{"compound": "U4O8Br3Cl", "system": "sheet", "method": "SevenNet-l3i5 (machine-learned potential)", "mixing energy relative to isostructural UO2Br and UO2Cl sheets [meV/atom]": 0.194}